Simulation summary

According to r2SCAN+U, Bi3CoO7 (space group Ama2) has an O 2p orbital occupancy per atom of 5.0 and an occupied O 2p band center relative to the valence band maximum of -3.26 eV.